Calculated properties

[r2SCAN+rVV10] monoclinic zirconium tantalum sulfide (ZrTaS₄) (No. 10): density = 5.29 g/cm³, energy above competing phases = 42 meV/atom, cohesive energy = 5.87 eV/atom, states at Fermi level = 0.36 per eV per atom
[r2SCAN+rVV10] hexagonal mercury molybdenum nitride (HgMoN₂) (No. 186): density = 10.92 g/cm³, energy above competing phases = 340 meV/atom, cohesive energy = 4.12 eV/atom, states at Fermi level = 0.16 per eV per atom
[r²SCAN] wurtzite InP: density = 4.70 g/cm³, energy above competing phases = -275 meV/atom, cohesive energy = 3.27 eV/atom; vs experimental value: InP (F-43m): cohesive energy 630 kJ/mol, or 3.26 eV per atom (heats of formation); InP (cubic -43m, F-43m): density 4787 kg/m³
[r2SCAN+U] triclinic Fe1 Mg7 Mo15 O56 V1 (No. 1): density = 3.61 g/cm³, energy above competing phases = 11 meV/atom
[r²SCAN] tetragonal O2 Te1 Y2 (No. 139): density = 5.84 g/cm³, energy above competing phases = -108 meV/atom, cohesive energy = 6.49 eV/atom
[r2SCAN+rVV10] Nb2F5 (Im-3m): density = 5.16 g/cm³, energy above competing phases = -142 meV/atom, cohesive energy = 5.58 eV/atom; vs experimental value: density 4.91 g/cm³ (cubic)
[r2SCAN+rVV10] monoclinic Bi7 Rh1 S48 Sb24 (No. 8): density = 5.05 g/cm³, cohesive energy = 3.30 eV/atom
[r2SCAN+rVV10] ScHf2N3 (P-3m1): density = 10.75 g/cm³, energy above competing phases = 11 meV/atom, cohesive energy = 7.45 eV/atom, states at Fermi level = 0.24 per eV per atom
[r2SCAN+rVV10] monoclinic zirconium telluride (Zr₂Te₃) (No. 12): density = 6.67 g/cm³, energy above competing phases = 45 meV/atom, cohesive energy = 4.93 eV/atom, states at Fermi level = 0.54 per eV per atom
[r²SCAN] trigonal B1 Cs24 O48 Pr8 Sb15 (No. 156): density = 5.17 g/cm³, energy above competing phases = 5 meV/atom
[r²SCAN] Sr24Ca7MnO32 (R3m): density = 4.66 g/cm³, energy above competing phases = 49 meV/atom, cohesive energy = 5.32 eV/atom
[r2SCAN+U] ZnCrP2O7 (P-1): density = 3.96 g/cm³, energy above competing phases = 28 meV/atom
[r²SCAN] triclinic ordered Ba₀.₅Ca₀.₅O₂ (No. 2): density = 4.43 g/cm³, energy above competing phases = 72 meV/atom, cohesive energy = 4.63 eV/atom
[r2SCAN+rVV10] trigonal Br3 La4 S2 (No. 164): density = 5.51 g/cm³, energy above competing phases = 18 meV/atom, cohesive energy = 5.21 eV/atom, states at Fermi level = 0.52 per eV per atom
[r2SCAN+U+rVV10] monoclinic copper magnesium vanadium oxide (CuMg₂V₂O₈) (No. 14): density = 3.99 g/cm³, energy above competing phases = 0 meV/atom
[r²SCAN] rhombohedral magnesium tin oxide (MgSn₂O₃) (No. 148): density = 4.31 g/cm³, energy above competing phases = 165 meV/atom, cohesive energy = 4.56 eV/atom
[r2SCAN+rVV10] La3HgBr3 (Pm-3m): density = 6.01 g/cm³, energy above competing phases = -9 meV/atom, cohesive energy = 4.08 eV/atom, states at Fermi level = 0.16 per eV per atom
[r²SCAN] Ti5Rh6Ge (P2/m): density = 8.86 g/cm³, energy above competing phases = 23 meV/atom, cohesive energy = 5.81 eV/atom, states at Fermi level = 0.35 per eV per atom
[r2SCAN+rVV10] ScRe2O6 (P21/c): density = 8.57 g/cm³, energy above competing phases = 2 meV/atom, cohesive energy = 6.47 eV/atom, states at Fermi level = 0.33 per eV per atom
[r2SCAN+rVV10] orthorhombic Pb-Bi compound Pb₅Bi₃ (No. 38): density = 10.93 g/cm³, energy above competing phases = 26 meV/atom, cohesive energy = 2.87 eV/atom, states at Fermi level = 0.48 per eV per atom
[r²SCAN] hexagonal As7 C8 Os1 Ti16 (No. 187): density = 6.18 g/cm³, energy above competing phases = 105 meV/atom, cohesive energy = 6.03 eV/atom, states at Fermi level = 0.63 per eV per atom
[r2SCAN+rVV10] monoclinic O8 P4 (No. 15): density = 2.64 g/cm³, energy above competing phases = 75 meV/atom, cohesive energy = 5.03 eV/atom; vs experimental value: O8 P4 (orthorhombic): density 2.539 g/cm³ (293 K)
[r²SCAN] A15 Zr₃Au: density = 9.35 g/cm³, energy above competing phases = -37 meV/atom, cohesive energy = 5.50 eV/atom, states at Fermi level = 0.92 per eV per atom
[r²SCAN] tetragonal Cd1 Ge1 Rb2 Te4 (No. 121): density = 4.96 g/cm³, energy above competing phases = -13 meV/atom, cohesive energy = 2.68 eV/atom
[r²SCAN] HoZr3Ir2 (Fd-3m): density = 10.71 g/cm³, energy above competing phases = 161 meV/atom, states at Fermi level = 0.99 per eV per atom
[r2SCAN+rVV10] hexagonal cesium cadmium phosphide (CsCdP) (No. 194): density = 4.79 g/cm³, energy above competing phases = 28 meV/atom, cohesive energy = 2.35 eV/atom
[r²SCAN] NdNiAl2 (Cmcm): density = 5.61 g/cm³, energy above competing phases = -22 meV/atom, states at Fermi level = 0.46 per eV per atom
[r²SCAN] K2Sr3Br8 (C2/m): density = 3.05 g/cm³, energy above competing phases = 34 meV/atom, cohesive energy = 3.63 eV/atom
[r²SCAN] orthorhombic yttrium hafnium nitride (YHf₄N₆) (No. 63): density = 10.80 g/cm³, energy above competing phases = -55 meV/atom, cohesive energy = 7.31 eV/atom, states at Fermi level = 0.10 per eV per atom
[r2SCAN0] rhombohedral bismuth gallium rhodium fluoride (BiGa₇Rh₈F₄₈) (No. 148): density = 5.32 g/cm³, energy above competing phases = 30 meV/atom
[r²SCAN] tetragonal calcium nickel carbide (CaNiC) (No. 131): density = 3.89 g/cm³, cohesive energy = 4.83 eV/atom
[r2SCAN+rVV10] orthorhombic La-Ni compound La₂Ni₃ (No. 64): density = 8.09 g/cm³, energy above competing phases = -1 meV/atom, cohesive energy = 4.90 eV/atom, states at Fermi level = 0.83 per eV per atom